Crystal  Space group  Case  Functional  Result
zircon-type ScPO4  I41/amd  -  r²SCAN+D4  shear modulus 91 GPa; E 232 GPa
Mg₃TeSe₂  Cmc2₁  (010) facet  r²SCAN  surface energy σ 0.4 J/m2
TiIn₂O₅  Pnma  -  G0W0 from r²SCAN  onset of fast impact ionization (II) by conduction electrons in one-shot GW 8.61 eV; one-shot GW band gap adopted for the impact-ionization rate calculation 3.80 eV; onset energy of fast impact ionization for holes (G0W0) 11.6 eV; G0W0 quasiparticle lifetime of electrons 15 eV above the conduction band minimum 1.25 fs
CdLi₂Cl₄  Imma  -  HSE  calculated minimum direct band gap 5.14 eV; calculated energy gap including spin-orbit interaction 5.13 eV; density 2.92 g/cm^3; energy relative to the most stable decomposition products 9 meV atom⁻¹
Ni₃K₂Se₄  Fddd  -  phonons at Γ and the response to a field (r²SCAN+rVV10)  static dielectric constant ε_s (AMSET input) 10.4; effective polar-optical-phonon (POP) energy 15 meV
Al₃CuSb₂Se₂  P-4m2  -  TASK  calculated TASK band gap indirectness (E_dir − E_g) 0.00 eV
ZnBeGe₂As₄  I-42m  -  HSE  cell volume per atom 21 Å³ per atom
CsPrS2  P63/mmc  (0001) surface  r²SCAN+rVV10  surface energy σ 0.5 J/m2